thermal ALD of Ni on Ni(111) from Ni(tmeda)Cl2, then HCHO, doses: 10 Pa for 2 s then 100 Pa for 10 s, with 5 s purges, tmeda: tetramethylethylenediamine | a mean-field microkinetic model on optB88-vdW//rev-vdW-DF2 (worse than guessing on published processes) (remark: this model missed its lab check; the model has no sink for the precursor's carbon, so any that stays limits growth; self-limited growth) | net areal density of Ni atoms added per cycle at 300 °C 3.4 atoms/nm² | net areal density of Ni atoms added per cycle at 400 °C 3.5 atoms/nm²